Computed values

amorphous InGaZnO4 quenched at 3 K/ps, O atom (bonded to 1 In and 2 Ga; to 2 In and 2 Ga without the defect; 3.87 Å from the defect) at interstitial H (charge -1; as a hydroxyl; nearest metals Ga at 2.4 Å, Ga at 2.4 Å, In at 2.6 Å, In at 2.7 Å and In at 2.9 Å) | DFT (r2SCAN) (remark: such values missed their lab check; a learned potential made the glass; metals trap two of the electrons, and in HSE06 such forms are almost never as stable as charge +1) | C_Q(¹⁷O) -4.61 MHz | asymmetry parameter η of the electric field gradient tensor 0.77
amorphous In-Ga-Zn oxide (In:Ga:Zn = 5:1:3), O atom (bonded to 2 In and 2 Zn; 3.77 Å from the defect) at interstitial H (charge -1; as H on metal; nearest metals Zn at 1.7 Å, In at 2.0 Å, In at 3.0 Å, Zn at 3.1 Å and In at 3.5 Å) | DFT (r2SCAN) (remark: such values missed their lab check; a learned potential made the glass; usually not the lowest form at this charge) | C_Q(¹⁷O) 1.98 MHz | asymmetry parameter η of the electric field gradient tensor 0.29